Computed values

At the DFT-r2SCAN level, K3LiNb4O12 (P4mm, #99) shows an energy of formation of -2.76 eV per atom.

According to DFT-r2SCAN, La3Cu5 (Cmcm, #63) has an energy of formation of -0.18 eV per atom.